Simulation summary

| formula | space group | system | functional | remark | result |
|---|---|---|---|---|---|
| SiH2Cl2 adsorbed on Si-terminated TaSi2(10-12) precovered with 7.9 CH3 per nm² | - | 1.53 nm² cell | rev-vdW-DF2 | the surface itself rearranges; an adsorbed state may be short-lived; it may split as it lands; the layer has a lower arrangement that the search missed | intra-adsorbate Cl–Si bond length 2.06 Å; intra-adsorbate Si–H bond length 1.48 Å |
| theta-Al2O3 | C2/m | Ga on Al's site next to a vacancy of O, charge -1, spin 1/2, on the Al site with 4 O at a mean 1.77 Å and the O site with 3 Al at a mean 1.79 Å, about C1 symmetry, nucleus: O with 3 Al at 1.75 to 1.86 Å, 3.37 Å from the atom with the most spin | HSE | - | Np↑ − Np↓ in the atom's PAW sphere 0.009 electrons |
| α-SiO₂ (cristobalite) (101) functionalized with 4.9 NH₂ groups per nm² | - | etch step (*O)3Si(NH2) + H2O(g) → (*O)3Si(OH) + NH3(g) (H2O replacing NH2), 1.63 nm² cell | HSE06-D3(BJ)//r²SCAN+rVV10 with a ωB97M-V cluster correction | not checked against measurements; the surface is metastable, as it has a lower form | energy of adsorption before reaction (negative = favourable) -0.52 eV; energy of the separated products relative to the separated reactants -0.33 eV; energy change on forming the adsorbed products from the separated reactants -0.59 eV |
| non-crystalline Ga-Zn oxide of metal composition Ga:Zn = 1:2 | - | O atom (neighbours Zn at 1.87 Å (which has 4 O), Zn at 1.88 Å (4 O), Zn at 1.93 Å (4 O); 2.84 Å from the defect) at an O vacancy with one H 3.9 Å away (charge -1; as H on metal; the missing O was bonded to 4 Zn; the metals nearest to the vacant site are Zn at 1.6 Å, Zn at 1.8 Å, Zn at 1.9 Å, Zn at 2.1 Å and Zn at 2.9 Å) | r²SCAN | such values missed their lab check; a learned potential made the glass; it may ionize in a larger cell; metals trap two of the electrons, and in HSE06 such forms are almost never as stable as charge +1 | nuclear quadrupole coupling constant C_Q of ¹⁷O 4.36 MHz; asymmetry parameter η of the electric field gradient tensor 0.58 |
| am-InGaZnO₄ with a surface OH concentration of 6.9 per nm² | - | In atom (bonded to 3 N, and to O of the surface) of intact adsorbed In(NMe2)3, coverage 0.86 per nm² | HSE06 ΔSCF on r²SCAN+rVV10 geometries | not checked against measurements; one small patch, and a learned potential made the glass; the surface is metastable, as it has a lower form | core-level In 3d5/2 binding-energy shift (relative to In bonded to 3 N in gaseous In(NMe2)3) 0.06 eV |
| pre-reaction complex of the gas-phase protolysis In(CH₃)₃ + PH₃ → In(CH₃)₂(PH₂) + CH₄ | - | singlet | ωB97X-D3(BJ) | - | In–C separation for the bond that undergoes scission in the reaction 2.17 Å; indium-carbon bond order from Mayer analysis for the bond that the reaction breaks 1.03; H–P separation for the bond that undergoes scission in the reaction 1.41 Å; hydrogen-phosphorus bond order from Mayer analysis for the bond that the reaction breaks 0.97; In-P bond distance (bond that forms during the reaction) 2.79 Å; bond order (Mayer) of the In–P bond formed on going from reactants to products 0.25 |
| Hf(NMe2)4 adsorbed on hydroxylated MgO(111), with 13.1 bridging OH per nm² | - | coverage 1.09 per nm², intact | r²SCAN+rVV10 | not checked against measurements | energy of adsorption, negative when adsorption is favorable -1.07 eV |
| zincblende boron arsenide | - | C_As–Hᵢ center, charge 0, C3v symmetry, local vibrational mode: the highest of 9, mainly a stretch of C-H | r²SCAN | rough, as the stretch pulls hard on its neighbours | ω_harm 1845 cm⁻¹; harmonic frequency calculated in the 64-atom host supercell with one k-point 1891 cm⁻¹; harmonic wavenumber with deuterium substituted for the hydrogen atom of the defect 1322 cm⁻¹ |
| gaseous InBr3 | - | name: indium tribromide | binary-encounter-Bethe (BEB) theory on G0W0 levels//ωB97X-D3(BJ) | not checked against measurements | total electron-impact ionization cross section Q_ion(12 eV) 0.633 Å²; total electron-impact ionization cross section Q_ion(15 eV) 3.51 Å²; total electron-impact ionization cross section Q_ion(20 eV) 7.69 Å²; total electron-impact ionization cross section Q_ion(30 eV) 12.5 Å²; total electron-impact ionization cross section Q_ion(50 eV) 15.9 Å²; total electron-impact ionization cross section Q_ion(70 eV) 16.2 Å² |
| a-Al₂O₃ on a-InGaZnO₄ | - | O atom (bonded to 1 Al at 1.81 Å and 2 Ga at 1.88 to 1.94 Å; 4.5 Å from the defect's centre; 0.1 Å into the amorphous Al2O3 from the interface) at an O vacancy (charge +2; 0.2 Å into the amorphous InGaZnO4 from the interface) in a stack | PBEsol ΔSCF on HSE06 geometries | atoms' shifts narrowly missed their lab check; one small model of the interface; includes a wider rearrangement of the stack | final-state relaxation contribution to the O 1s BE shift vs. the same atom with no defect 0.05 eV |
| non-crystalline In-Ga oxide of metal composition In:Ga = 1:5 | - | O atom (bonded to 2 In and 2 Ga at 1.96 to 2.31 Å), defect-free, quenched sample 7 | HSE06 on r²SCAN geometries | such values missed their lab check; a learned potential made the glass | nuclear quadrupole coupling constant C_Q of ¹⁷O 3.45 MHz |
| monoclinic hafnium oxide | P2₁/c, No. 14 | V_O–V_O center, on the O site with 4 Hf neighbours at a mean 2.20 Å and the O site with 4 Hf neighbours at a mean 2.20 Å, net spin 0 μB at charge 0 and 1 μB at charge -1, in a metastable form at charge 0 | HISS | - | mass-weighted displacement ΔQ between charge states 0 and -1 2.47 amu^½ Å; largest shift in atomic position between the relaxed 0 and -1 charge states 0.10 Å |